Simulation summary

| Formula | Space group | Functional | Electron DOS effective mass [m₀] | Effective density of states for electrons at T = 300 K [cm^-3] | Separation between the lowest conduction band and the next one of the same spin [eV] | Spin splitting between the conduction band edges [eV] | Effective mass of holes [m₀] | Effective hole mass for density of states calculations [m₀] |
|---|---|---|---|---|---|---|---|---|
| MgHgUI6 | P312 | r2SCAN+rVV10 | 7.9 | 5.6e+20 | 0.01 | 1.00 | 0.73 | 0.48 |